According to AMSET without the carriers' screening of phonons (r2SCAN's bands fitted to HSE06's, with spin-orbit coupling), Cu₂HgSiTeS₃ (space group Cm) has an electron mobility at 300 K (AMSET) of 153 cm2/V·s, a peak n-type thermoelectric power factor S²σ at 300 K from AMSET of 4.9 μW/(cm K²), a thermoelectric power from AMSET for 10¹⁹ electrons/cm³ at 300 K of -150 uV/K, a peak n-type ZT at 300 K with an assumed lattice thermal conductivity of 0.11, an AMSET-calculated n-type mobility at 300 K along the axis with the second-highest mobility of 145 cm2/V·s and a Fröhlich scattering rate for electrons in the pristine material at 300 K of 49.4 per ps.

According to AMSET without the carriers' screening of phonons (r2SCAN's bands fitted to HSE06's, with spin-orbit coupling), CuCdAuSiTe₄ (space group Pc) has an electron mobility at 300 K (AMSET) of 1215 cm2/V·s, a peak n-type thermoelectric power factor S²σ at 300 K from AMSET of 6.2 μW/(cm K²), a thermoelectric power from AMSET for 10¹⁹ electrons/cm³ at 300 K of -86 uV/K, a peak n-type ZT at 300 K with an assumed lattice thermal conductivity of 0.16, an AMSET-calculated n-type mobility at 300 K along the axis with the second-highest mobility of 1104 cm2/V·s and a Fröhlich scattering rate for electrons in the pristine material at 300 K of 11.8 per ps.